DFT (r2SCAN) gives diffusion of the interstitial N along the Σ5 (310)[001] symmetric tilt grain boundary in CsCl-type RhAl (remark: not checked against measurements) a defect segregation energy with respect to bulk RhAl (negative = bound) of -2.76 eV.